a 5-layer stack of WSe2 in AbA BcB CaC BcB CbC stacking, sites lettered from the bottom, anions in capitals by r2SCAN+rVV10 (remark: not checked against measurements) -> electrostatic potential offset of layer 5 relative to layer 4 (averaged over each layer's atoms, layers labelled from the bottom) -6.8 mV, interlayer charge transfer (electrons moving from layer 4 up to layer 5) 0.11 ×10¹² cm⁻²
5-layer stack of WS2 in AbA CaC AcA BaB AbA stacking, bottom-up stacking notation, uppercase anions by r2SCAN+rVV10 (remark: not checked against measurements) -> electrostatic potential offset of layer 5 relative to layer 4 (averaged over each layer's atoms, layers labelled from the bottom) -7.2 mV, interlayer charge transfer (electrons moving from layer 4 up to layer 5) 0.10 ×10¹² cm⁻²
5-layer stack of BN in Ab Ca Ab Ba Ab stacking, bottom-up stacking notation, uppercase anions by r2SCAN+rVV10 (remark: not checked against measurements) -> electrostatic potential offset of layer 5 relative to layer 4 (averaged over each layer's atoms, layers labelled from the bottom) -26.1 mV, interlayer charge transfer (electrons moving from layer 4 up to layer 5) 0.17 ×10¹² cm⁻²